r2SCAN meta-GGA gives Rb₂CoF₄ (space group I4/mmm) (-1% [110] uniaxial strain) a mean transverse strain of 0.263 %. r2SCAN meta-GGA gives Mg₂Cd₂S₂SeTe (space group Amm2) a hole mass (harmonic mean over directions) of 0.467 m_e. r2SCAN meta-GGA gives SnGe₃Te₄ (space group Pmmm) a reflectance at 589 nm of 74.96 %, a refractive index at 589 nm of 3.207, an extinction coefficient at 589 nm of 5.790, a refractive index at 193 nm of 1.657 and an extinction coefficient at 193 nm of 1.482. SevenNet-l3i5 (machine-learned potential) predicts that CoPd₄In₅ (space group P4/mmm) has a volume of 17.7 Å³ per atom. DFT-LDA gives HgCu5 (space group P-62m) a formation energy of -0.05 eV per atom. PET-MAD-S 1.6 (machine-learned potential) gives RaNiCl₆ (space group R-3m) a volume of 25.7 Å³ per atom. r2SCAN meta-GGA gives ScHfCoNi (space group F-43m) (applied [001]–[110] shear of +1.12%) a density of states within about 0.2 eV of the Fermi level of 0.798 states/eV per atom, a mean Fermi velocity of 4.224 10⁵ m/s, an energy relative to the unstrained cell of 0.315 meV/atom and a shear stress of 0.612 GPa. r2SCAN meta-GGA predicts that NiGe₂ (space group Cmce) ((010)-plane biaxial strain: +2%) has a density of states within about 0.4 eV of the Fermi level of 0.364 states/eV per atom and a mean in-plane stress, positive in tension of 4.467 GPa. PET-OMat-S (machine-learned potential) predicts that VSnS₃Se (space group Ima2) ((001)-plane biaxial strain: -2%) has an energy relative to the unstrained cell of 3.321 meV/atom and a mean in-plane stress, positive in tension of -1.216 GPa. PET-MAD-S 1.6+D3(BJ) (machine-learned potential) predicts that Y3GaO6 (space group Cmc21) has a volume of 13.2 Å³ per atom. r2SCAN+D4+SOC predicts that Ba₆Au₃Sb₂As (space group C2/m) (C2/m-ordered) (remark: doubtful: it includes the strain energy of another functional's geometry) has an energy relative to the Immm order of 0.196 meV/atom. PET-OMat-S (machine-learned potential) predicts that Ir₄Ni₅ (space group I4/mmm) has a formation energy of 0.20 eV per atom.